First-principles data

## InAg4Sc5 (P4/mmm)
PBEsol results
electronic DOS in a window of about ±0.2 eV centered on the Fermi energy: 0.856 states/eV per atom

## MgHg3Te4 (P-4m2)
PBEsol results
bulk modulus K: 40 GPa